Simulation summary

When orthorhombic lanthanum yttrium oxide (Pnma) is calculated with r²SCAN, the formation energy per atom is -3.8 eV/atom.
When a random substitutional alloy of Rh0.25Ir0.75O2 (P4_2/mnm) is calculated with r²SCAN, the formation energy per atom is -1.0 eV/atom.
We ran r²SCAN on a random substitutional alloy of Rh0.25Ir0.75Ge (Pnma) and found that its formation energy per atom is -0.4 eV/atom.
When a random alloy of Ca2RuSbO7 (Fd-3m) is calculated with r²SCAN, the formation energy per atom is -2.1 eV/atom.
We ran r²SCAN on a random substitutional alloy of V3Si0.25Sn0.75 (Pm-3n) and found that its formation energy per atom is -0.2 eV/atom.
When a random substitutional alloy of Al1.5In0.5O3 (R-3c) is calculated with r²SCAN, the formation energy per atom is -2.9 eV/atom.
When SrCu (P6_3/mmc) is calculated with r2SCAN+rVV10, the formation energy per atom is -0.1 eV/atom.
We ran r²SCAN on a random substitutional alloy of Nb0.5W0.5 (Im-3m) and found that its formation energy per atom is 0.0 eV/atom.
We ran r²SCAN on a random substitutional alloy of Cu1.5Ag0.5CdGeS4 (Pmn2_1) and found that its formation energy per atom is -0.5 eV/atom.
When a random alloy of PbZr0.75Hf0.25O3 (Pbam) is calculated with r²SCAN, the formation energy per atom is -2.7 eV/atom.
We ran r2SCAN+U on BaMn4O8 (I4/m) and found that its formation energy per atom is -2.1 eV/atom.
We ran r2SCAN+rVV10 on a random alloy of InP0.622As0.378 (F-43m) and found that its formation energy per atom is -0.4 eV/atom.